At the PBEsol level, Si: silicon with 1 F and 1 Sn added, and 3 Si removed, in charge state −1, structure 31ca30 shows an energy referenced to the starting point of -0.77 eV.